When an unsupported GaN(110) film (NaCl structure, Fm-3m, 9 cation layers) (pristine surface) is calculated with PBEsol on r²SCAN+rVV10 geometries (remark: not checked against measurements; unsure, as the film's gap is nearly or fully closed in r2SCAN+rVV10; it may have no barrier to the lower form; only metastable), the surface energy σ (mean of both faces) is 1.93 J/m², the energy difference ΔE relative to the bulk P63mc wurtzite polymorph is 1210.7 meV per cation and the magnitude of the vacuum-level step across the film is 0.01 eV.
When the (Bi_Ge + V_Ge) complex in diamond-cubic Ge (at the measured lattice, charge 0, spin 1/2, about Cs symmetry, nucleus: Ge with 4 Ge at 2.45 to 2.46 Å, 4.18 Å from the atom with the most spin, mean of 2 alike) is calculated with hybrid DFT (HSE06) (remark: probably depends on the cell's size; sensitive to the k-mesh; rough, as it's sensitive to the k-mesh; the isotropic part lacks core polarization), the smallest-magnitude principal value of the ⁷³Ge hyperfine tensor is -1.85 MHz, the ⁷³Ge hyperfine principal value A_2 (ordered by magnitude) is -2.02 MHz and the germanium-73 hyperfine interaction along the principal axis of strongest coupling is -8.05 MHz.
We ran r²SCAN+rVV10 on SiHMe3 adsorbed on hydroxylated wurtzite ZnO(10-10), with 3.0 terminal OH, 3.0 bridging OH and 3.0 H2O per nm² (molecular adsorbate, areal density 0.75 nm⁻²) (remark: not checked against measurements) and found that its adsorption energy (negative if bound) is -0.52 eV.
We ran rev-vdW-DF2 with HSE06 band edges on Ir_Be in wurtzite BeO (No. 186) (atoms exchanged with reservoirs of the pure elements) (remark: not converged with the cell's size; not checked against measurements) and found that its formation energy ΔE_f with the Fermi level at the center of the bandgap is 11.71 eV and its ground-state defect charge for E_F − E_V = E_g/2 is 0.00 e.
We ran ωB97X-D3(BJ) on the vapor-phase conversion of W(CH3)6 and SiH2Cl2 into W(CH3)5Cl and SiH2ClCH3 by exchange of ligands and found that its interatomic distance R(W-Cl) of the newly created bond in the first product is 2.32 Å, its Mayer bond order of the new W-Cl bond in the first product is 1.06, its W Hirshfeld charge (first product) is 0.63 e, its new Si–C bond length in the second product is 1.86 Å, its Mayer bond order (MBO) of the newly formed Si–C bond in the second product is 1.13 and its partial atomic charge of silicon in the second product (Hirshfeld method) is 0.35 e.
When an O atom (bonded to 1 In and 2 Zn; 2.91 Å from the defect) at an O vacancy (charge +2; the missing O was bonded to 3 In and 1 Zn; nearest metals Zn at 2.1 Å, In at 2.3 Å, In at 2.4 Å, In at 2.6 Å and Ga at 3.8 Å) in In-Ga-Zn oxide (amorphous, 3:1:1 metal atomic ratio) is calculated with DFT (r2SCAN) (remark: such values missed their lab check; a learned potential made the glass), the ¹⁷O NMR quadrupolar coupling parameter C_Q is 4.43 MHz and the quadrupole asymmetry parameter η is 0.65.
When the hafnium–mercury neutral-atom pair in isolation (classical trajectories on the repulsive branch of the lowest potential curve found, at the stated c.m. energy) is calculated with scalar-relativistic MP2 (remark: not checked against measurements), the momentum-transfer cross section at 100 eV is 5.62 Å² and the momentum-transfer cross section at 300 eV is 3.69 Å².
We ran DFT-LDA on orthorhombic antipolar Hf0.5Zr0.5O2 (space group No. 61, Pbca) containing scandium on 12.5% of its cation sites and charge-balancing oxygen vacancies on 3.12% of its O sites (coherent with the (001) plane of the polar phase at -2% biaxial strain, in its own most stable orientation, one SQS supercell (Hf14Zr14Sc4O62)) (remark: not checked against measurements; the polar phase is strongly distorted) and found that its energy referenced to the polar Pca21 film is -36.4 meV per formula unit.
We ran r²SCAN-D4/SMD//B3LYP-D4 on the forward reaction of the aqueous equilibrium Si(CH3)3(OSi(OH)3) + HF ⇌ Si(OH)(CH3)3 + SiF(OH)3 (undissociated species, c = 1 mol/L, pure H2O as implicit solvent only) (remark: checked against only a few measurements; the continuum hydrates HF too weakly) and found that its Gibbs free energy of reaction at 25 °C is -31.7 kJ/mol.
We ran LAK on r²SCAN geometries on an In atom (bonded to 6 O; 3.64 Å from the defect) at interstitial H (charge +1; as a hydroxyl; nearest metals Zn at 2.5 Å, In at 2.8 Å, In at 2.9 Å, In at 2.9 Å and In at 3.0 Å) in In-Ga-Zn oxide (amorphous, 10:1:1 metal atomic ratio) (remark: such values missed their lab check, which had only other elements; a learned potential made the glass) and found that its ¹¹⁵In quadrupole coupling C_Q (eQV_zz/h) is -109 MHz.
We ran r²SCAN with half a core hole on an O atom (neighbours In at 2.15 Å (which has 5 O), In at 2.21 Å (5 O), In at 2.28 Å (5 O), In at 2.28 Å (5 O)) in InGaZnO4 in a low-density amorphous state at 5.53 g/cm³ (non-defective cell, melt-quench realization 8, spectrum broadened by 1 eV, photon energies calibrated using the experimental ZnO peak) (remark: such values missed their lab check; a learned potential made the glass) and found that its O K-edge absorption onset at a cross section of 0.25 Mb is 531.08 eV, its intensity-weighted mean energy of the O K-edge absorption (528–548 eV) is 538.42 eV, its E_peak (O K-edge XAS, peak 1 of 4) is 533.0 eV, its energy of the 2nd of 4 maxima in the oxygen K-edge X-ray absorption spectrum is 536.6 eV, its O K-edge XANES peak position (peak 3 of 4) is 538.0 eV and its O K-edge XANES peak energy (peak 4 of 4) is 542.6 eV.
We ran DFT (r2SCAN) on the (Si_Hf + O_i) complex in HfO2 (No. 29) (charge -2, at a 3-fold site of O, C1 symmetry, local vibrational mode: the 2nd highest of 3 found about its light atoms, mostly of atoms other than the defect's Si and O) (remark: may lie within the host's longitudinal optical band) and found that its fractional contribution to the mode kinetic energy from an O atom in the neighbourhood of the defect is 0.36, its squared amplitude of the normalized mass-weighted eigenvector on one O atom at a distance of 2.44 Å from the defect O is 0.31, its fraction of the mode's kinetic energy on one O atom 1.68 Å from the defect Si atom is 0.06, its fraction of the mode's kinetic energy localized on the defect's Si atom is 0.04 and its fraction of the mode's kinetic energy localized on the defect's O atom is 0.03.
We ran rev-vdW-DF2 on the reaction MoO2(acac)2* → MoO2(acac)* + acac* on Mo(110) precovered with 14.3 Zn per nm² (1.75 nm² cell, acac: acetylacetonate) (remark: this method missed its lab check on clean surfaces' barriers; DFT didn't follow the whole path) and found that its reaction barrier measured from the adsorbed reactant is 1.07 eV and its transition-state energy relative to the gas-phase reactant is -0.61 eV.
When an In atom (bonded to 5 O at 2.08 to 2.24 Å) in amorphous InGaO_x (In/Ga = 2/1) (undefected host, quenched structure no. 3) is calculated with LAK on r²SCAN geometries (remark: such values missed their lab check, which had only other elements; a learned potential made the glass), the ¹¹⁵In quadrupole coupling C_Q (eQV_zz/h) is 150 MHz.
We ran hybrid DFT (HSE06) on As on Se's site in zinc-blende ZnSe (F-43m) (net spin 0 μB at charge +1 and 1 μB at charge 0) (remark: one vibration describes it poorly; such values missed their lab check) and found that its effective phonon energy ħΩ in charge state +1, along the +1/0 configuration coordinate is 19 meV, its Huang-Rhys parameter for charge state 0, from the relaxed geometry of charge state +1 is 130 and its effective phonon energy ħΩ in charge state 0, along the +1/0 configuration coordinate is 18 meV.
We ran LAK ΔSCF on r²SCAN geometries on an O atom (of a hydroxyl; neighbours Zn at 2.05 Å (which has 4 O), In at 2.16 Å (5 O), In at 2.51 Å (6 O); H at 0.988 Å; 0.99 Å from the defect) at two interstitial H from a split H2 (charge 0; as one H on metal and a hydroxyl; the metals nearest to either H are Zn at 1.7 Å, Zn at 1.8 Å, Zn at 2.2 Å, In at 2.6 Å and In at 2.8 Å) in In-Ga-Zn oxide (amorphous, 2:1:3 metal atomic ratio) (remark: a learned potential made the glass) and found that its O 1s XPS binding energy shift vs. the mean over O atoms in the defect-free film is 1.65 eV.